At the DFT (PBEsol) level, Zr3GaC [Cmcm] shows a formation energy per atom of -0.74 eV/atom.